Simulation summary

DFT-HSE06 predicts that an osmium substitutional on iridium (site 2 of 2) in Mg3IrO6 (R-3, no. 148) (1-in-4 replacement) (remark: not the ground state; doubtful) has a calculated widest gap near the Fermi level of 1.202 eV, a calculated gap between filled and empty levels of 0.358 eV, a net spin moment of the cell of 5 μB and a largest spin moment on one atom of 1.738 μB.
DFT-r2SCAN predicts that a neutral cadmium vacancy defect in Pb2CdS3 (Immm, no. 71) (30-atom host supercell, chemical potentials taken from the elemental phases) has a formation energy of 2.44 eV.
r2SCAN+SOC predicts that Ti2Ir2SiGe (P-6m2, no. 187) has a density of states within about 0.4 eV of the Fermi level of 0.623 states/eV per atom.
DFT-HSE06 predicts that Ge3Si (001) (P2_1/m, no. 11) (13.0 Å film with H-terminated surfaces) has a calculated band gap of 1.11 eV.
MACE-MPA-0 (machine-learned potential) predicts that Ba5Ag (P4/mmm, no. 123) has an elastic constant C44 of 6.46 GPa, a Poisson's ratio (Hill average) of 0.266, a longitudinal speed of sound in a polycrystal of 2.295 km/s, a transverse speed of sound in a polycrystal of 1.296 km/s and an elastic Debye temperature of 113.6 K.
HISS gives a (010) surface slab of MgCdZnTe3 (approximately 9 Å thick, indexed in the ordered unit cell, with S on the outermost Te sites) a calculated band gap of 2.68 eV.
PET-OMat-S (machine-learned potential) gives W2Pt4Ni3 (C2/m, no. 12) a volume of 14.0 Å³/atom.
r2SCAN+rVV10 predicts that L21 HfNi2Sn (110) (slab thickness = 6.6 Å) has a surface energy of 1.89 J/m2.
HISS gives an isolated sheet of YZnPS an ionization potential of 7.02 eV.
DFT-HSE06 gives a neutral sulfur vacancy defect (site 4 of 4) in Cd4ZnS4Te (Cm, no. 8) (30-site supercell) (remark: doubtful) a calculated widest gap near the Fermi level of 0.503 eV.
vdW-DF2 predicts that YAl (Pm-3m) has a density of states within about 0.4 eV of the Fermi level of 0.494 states/eV per atom.
vdW-DF-C09 gives a neutral germanium-on-palladium antisite defect in NbPdGe (P-62m, no. 189) (27-atom host supercell, chemical potentials taken from the elemental phases) (remark: doubtful: it includes the strain energy of another functional's geometry) a formation energy of 1.42 eV.
PBEsol+DMFT gives Cu2Sb-type MnAlGe (P4/nmm, no. 129) a largest lasting moment of a d shell in the paramagnet of 1.792 μB and a largest instantaneous moment of a d shell of 2.486 μB.
DFT-PBEsol predicts that an antimony substitutional on tin in Zr5Sn3C (P6_3/mcm, no. 193) (1-in-12 replacement) has a density of states within about 0.4 eV of the Fermi level of 0.538 states/eV per atom.
DFT-r2SCAN predicts that a neutral manganese vacancy defect in MnVSe3 (Pm, no. 6) (30-site supercell) (remark: doubtful: the cells may be in different spin or electronic states, so their differences needn't come from the stated change) has a density of states within about 0.4 eV of the Fermi level of 0.513 states/eV per atom, a spin polarisation near the Fermi level of 6.40 % and a net spin moment of the cell of 3.574 μB.
WC gives a neutral boron interstitial defect in SrNi3Si2 (P6_3/mmc, no. 194) (36-atom host supercell, chemical potentials taken from the elemental phases) (remark: doubtful: it includes the strain energy of another functional's geometry) a formation energy of 1.25 eV.
DFT-r2SCAN predicts that TaAs2 (010) (C2/m, no. 12) (slab thickness = 6.7 Å) has a calculated band gap of 0.00 eV.
DFT (LDA) predicts that a carbon substitutional on oxygen (6-fold site) in Ba3SrTa2O9 (P-3m1, no. 164) (11.1% C substitution) has a calculated gap between filled and empty levels of 0.000 eV.
DFT-r2SCAN gives a titanium substitutional on strontium in cubic perovskite SrSiO3 (1-in-8 replacement) (remark: doubtful) a net spin moment of the cell of 2 μB and a largest spin moment on one atom of 1.639 μB.
BEEF-vdW gives an oxygen substitutional on nitrogen (site 4 of 4) in In5GaN6 (R3, no. 146) (1-in-12 replacement) a substitution energy of -2.47 eV.
DFT-r2SCAN gives the (101) surface of Ag4Al (I4/m) (10.2 Å film) a work function of 4.17 eV.
DFT-HSE06 predicts that a neutral H interstitial in CaLa2Se4 (P2/m) (28-atom cell, from the pure elements) (remark: doubtful: it includes the strain energy of another functional's geometry) has a formation energy of 1.42 eV.
SCAN+rVV10 gives YCo3Ga2 (P6/mmm, no. 191) a density of states within about 0.4 eV of the Fermi level of 0.635 states/eV per atom, a spin polarisation near the Fermi level of -31.39 % and a largest spin moment on one atom of 1.696 μB.
DFT-r2SCAN gives Rb2CoF4 (001) (I4/mmm, no. 139) (slab thickness = 6.8 Å) a surface energy of 0.16 J/m2.